crystal; space group; case; functional; remark; density of electronic states g(E) within roughly 0.2 eV on either side of the Fermi level [states/eV per atom]
TaVMoC₂; R3m; (112̄0) face, 7.6 Å film; optB88-vdW; -; 0.742
Pd₂Te; I4/mmm; (001) face, 16.5 Å film; DFT (PBEsol); -; 0.544
hcp Al; -; (101̄1) face, 15.3 Å film; DFT (PBEsol); -; 0.407
Pd2Au2Ag3; C2/m; (110) surface, 3.7 Å film; r2SCAN+SOC; doubtful; 0.510